Simulation summary

IrRh₅Pt₄ (P4/mmm), gold-on-rhodium substitution (site 1 of 3), 20% Au | r2SCAN meta-GGA | a-axis length 2.744 Å | c-axis lattice parameter 19.68 Å | average nearest-neighbor distance at the 12-coordinate dopant site 2.857 Å | volume change per atom 2.693 %
TiRh₂Si (I4/mmm), neutral titanium antisite on the rhodium site, 32-atom cell, from the pure elements | DFT (PBEsol) | formation energy E_f 0.9 eV
KIrSe₂ (R3̄m), (112̄0) surface, 11.6 Å film | DFT-LDA | ionization energy 3.8 eV
MgLaIrSi₂ (I4̄m2) | N12 | electronic density of states near the Fermi level (within about 0.2 eV) 0.434 states/eV per atom | G_Hill 78.21 GPa | Hill-averaged Young's modulus 196.6 GPa | elastic tensor component C11 197.2 GPa | elastic tensor component C12 103.8 GPa | elastic tensor component C13 95.18 GPa
SnSi₃C (C2/m), neutral silicon vacancy defect (next to 1 C), 30-atom cell, from the pure elements | BLYP (remark: doubtful: it includes the strain energy of another functional's geometry) | formation energy E_f -2.5 eV
CaLa₃Pt₈ (R3m), neutral lanthanum antisite on the platinum site (site 4 of 4), 48-atom cell, from the pure elements | MACE-MPA-0 (machine-learned potential) | formation energy E_f 2.4 eV
Al₃In₅P₂Sb₆ (Pm) | DFT-LDA (remark: doubtful: it includes the strain energy of another functional's geometry) | ΔE_mix vs. R3m Al₄PSb₃ and R3m In₄PSb₃ 7.711 meV/atom
Zr₃Pt₄Si₄ (Immm), neutral interstitial boron atom, 33-atom cell, from the pure elements | BEEF-vdW (remark: doubtful: it includes the strain energy of another functional's geometry) | formation energy E_f 2.2 eV
CaMgAg₄Au (I4̄m2) | HSE12s | electronic density of states near the Fermi level (within about 0.4 eV) 0.334 states/eV per atom | ΔE_mix vs. I4̄m2 CaMgAg₅ and I4̄m2 CaMgAu₅ -0.244 meV/atom
HfZr₂MoC₄ (C2/m), (010) surface, 4.8 Å film | HSE12 | electronic density of states near the Fermi level (within about 0.2 eV) 0.249 states/eV per atom
TiTa3W2N6 (P3m1) | HSE06 hybrid DFT | electronic density of states near the Fermi level (within about 0.4 eV) 0.245 states/eV per atom | spin polarization ratio near the Fermi energy -22.16 % | maximum spin magnetic moment on a single atom 0.314 μB
La₂Zn₃GaGe₄ (P4̄m2), neutral lanthanum vacancy defect, 30-atom cell, from the pure elements | WC (remark: doubtful: it includes the strain energy of another functional's geometry) | formation energy E_f 3.3 eV
W₃MoGeSi₇ (Imm2), niobium-on-tungsten substitution (next to 1 Ge and 9 Si), 1 in 9 | HSE06 hybrid DFT (remark: doubtful: it includes the strain energy of another functional's geometry) | substitution energy -0.5 eV
MgVO₃ (Cmcm), cadmium-on-vanadium substitution, 1 in 8 | DD-RSH-CAM | calculated largest energy gap near the Fermi level 5.475 eV | calculated electronic gap between occupied and empty levels 5.475 eV | total spin magnetic moment of the cell 5 μB | maximum spin magnetic moment on a single atom 0.835 μB
La₈Al₂Sb₂Se₃S (C2/m) | HSE06 hybrid DFT | volume per atom 31 A^3/atom
Ga₂SeS (Pmn2₁), two-dimensional structure, 2 layers | sX-LDA | calculated electronic band gap 2.2 eV
AuCu₂Zn (Pmm2), silver-on-zinc substitution, 1 in 8 | vdW-DF2 (remark: doubtful: it includes the strain energy of another functional's geometry) | substitution energy 0.3 eV
Mo₂GaC MAX phase (P6₃/mmc), magnesium-on-gallium substitution, 1 in 8 | HSE06 hybrid DFT | electronic density of states near the Fermi level (within about 0.4 eV) 0.408 states/eV per atom
InGaS₂ (Cm), two-dimensional structure, 3 layers | rev-vdW-DF2 | calculated electronic band gap 1.7 eV
V₅Cr (Cmmm), (100) surface, 10.4 Å film | r²SCAN+rVV10 | electronic density of states near the Fermi level (within about 0.2 eV) 1.413 states/eV per atom
MnAl (P4/mmm), lead-on-aluminum substitution, 1 in 16 | DFT (PBEsol) | a-axis length 2.735 Å | c-axis lattice parameter 3.497 Å | average nearest-neighbor distance at the 12-coordinate dopant site 2.724 Å | volume change per atom 2.710 %
PtNi₂Sn₄ (R3̄m) | r²SCAN+rVV10 (remark: doubtful: it includes the strain energy of another functional's geometry) | ΔE_f -0.3 eV/atom
Hf₃Zr₃CN₅ (Pmm2), oxygen-on-nitrogen substitution (site 3 of 5), 1 in 10 | HSE06 hybrid DFT | electronic density of states near the Fermi level (within about 0.4 eV) 0.237 states/eV per atom
ScFe₂Al₄ (I4/mmm), germanium-on-aluminum substitution, 1 in 16 | HSE06 hybrid DFT | electronic density of states near the Fermi level (within about 0.4 eV) 0.380 states/eV per atom | spin polarization ratio near the Fermi energy -17.96 % | total spin magnetic moment of the cell 19.53 μB | maximum spin magnetic moment on a single atom 2.874 μB
CeSI (Pbca), (001) surface, 3.7 Å film | DFT (PBEsol) | mean nearest-neighbour distance 2.780 Å | z_max − z_min of the slab's atomic positions 3.547 Å | shortest interatomic contact 2.572 Å
Cr₃Ge (Pm3̄n), manganese-on-germanium substitution, 1 in 8 | BEEF-vdW | substitution energy 0.9 eV
Ga₆NP₅ (P3m1), neutral phosphorus vacancy defect (site 5 of 5), 48-atom cell | HSE06 hybrid DFT | maximum spin magnetic moment on a single atom 0.077 μB
NbWO₄ (I4₁md) | r2SCAN meta-GGA | electronic density of states near the Fermi level (within about 0.4 eV) 0.318 states/eV per atom
Ge₅S₂Se₂Te (R3m), neutral sulfur vacancy defect (site 1 of 2), 40-atom cell, from the pure elements | PET-OMat-S (machine-learned potential) | formation energy E_f 2.0 eV
YGaGe (P3m1), (11-20) surface, 4.1 Å film | r2SCAN meta-GGA (remark: doubtful: the cells may differ in a second way, such as a distortion that only some of them made, so their differences needn't come from the stated change) | surface energy 1.0 J m-2
D022 TaAl₃ (I4/mmm), beryllium-on-aluminum substitution (site 1 of 2), 16.7% Be | DFT (PBEsol) | electronic density of states near the Fermi level (within about 0.4 eV) 0.278 states/eV per atom
Fe₄PtNi (Pmmm), (110) surface, 8.3 Å film | DFT-LDA | electronic density of states near the Fermi level (within about 0.2 eV) 1.128 states/eV per atom | spin polarization ratio near the Fermi energy -69.52 % | maximum spin magnetic moment on a single atom 2.870 μB